We ran r2SCAN+U on Ce$_{3}$HfO$_{7}$ (Cmcm, No. 63) and found that its mean atomic volume is 14.6 Å^3/atom.
We ran r2SCAN+rVV10 on Cs2TlPCl6 (Fm-3m) and found that its mean atomic volume is 30.8 Å^3/atom.
When ScSe2 (C2/m) is calculated with r2SCAN, the mean atomic volume is 23.2 Å^3/atom.
When Ti$_{3}$VIn$_{2}$ (P$\bar{3}$m1, No. 164) is calculated with r2SCAN, the mean atomic volume is 18.0 Å^3/atom.
We ran r2SCAN+rVV10 on RbZnIF$_{2}$ (Cmcm, No. 63) and found that its mean atomic volume is 25.9 Å^3/atom.
We ran r2SCAN on V$_{6}$WCo (Pm$\bar{3}$, No. 200) and found that its mean atomic volume is 13.3 Å^3/atom.
When CsSrDyCl$_{6}$ (P312, No. 149) is calculated with r2SCAN+rVV10, the mean atomic volume is 36.5 Å^3/atom.
When Tl$_{2}$Ag$_{5}$F$_{12}$ (P$\bar{1}$, No. 2) is calculated with r2SCAN, the mean atomic volume is 14.8 Å^3/atom.
When EuAl$_{2}$Te$_{4}$ (P4/nbm, No. 125) is calculated with r2SCAN+rVV10, the mean atomic volume is 32.1 Å^3/atom.
We ran r2SCAN on Pd$_{3}$InO$_{6}$ (Cmmm, No. 65) and found that its mean atomic volume is 11.6 Å^3/atom.
When Y$_{2}$Se$_{3}$ (yttrium(III) selenide) (C2/c, No. 15) is calculated with r2SCAN+rVV10, the mean atomic volume is 28.5 Å^3/atom.
We ran r2SCAN on SrLaNi4 (F-43m) and found that its mean atomic volume is 16.3 Å^3/atom.
When Y$_{3}$GeSe$_{2}$ (P$\bar{3}$m1, No. 164) is calculated with r2SCAN, the mean atomic volume is 24.8 Å^3/atom.
When RbLaTa2O7 (P4/mmm) is calculated with r2SCAN, the mean atomic volume is 15.3 Å^3/atom.
When Ba$_{6}$Ca$_{5}$ (Immm, No. 71) is calculated with r2SCAN, the mean atomic volume is 56.8 Å^3/atom.
When La$_{4}$GaTeS$_{2}$ (P2/m, No. 10) is calculated with r2SCAN+rVV10, the mean atomic volume is 28.8 Å^3/atom.
When YScPd$_{2}$Sb$_{2}$ (Pm, No. 6) is calculated with r2SCAN, the mean atomic volume is 22.5 Å^3/atom.
When YPtAl$_{5}$ (P4/mmm, No. 123) is calculated with r2SCAN, the mean atomic volume is 18.2 Å^3/atom.
We ran r2SCAN on NiPd4AlAs (P4/mmm) and found that its mean atomic volume is 14.7 Å^3/atom.
When Ti$_{2}$W$_{3}$ (R$\bar{3}$m, No. 166) is calculated with r2SCAN, the mean atomic volume is 15.9 Å^3/atom.
We ran r2SCAN+rVV10 on CsSmMgTe$_{3}$ (Cmcm, No. 63) and found that its mean atomic volume is 37.9 Å^3/atom.
When Fe2Pd8Au (Immm) is calculated with r2SCAN, the mean atomic volume is 15.2 Å^3/atom.
When CaLa5Ag6 (Cmmm) is calculated with r2SCAN, the mean atomic volume is 27.3 Å^3/atom.
We ran r2SCAN on La$_{2}$AgAuZn$_{4}$ (Amm2, No. 38) and found that its mean atomic volume is 20.7 Å^3/atom.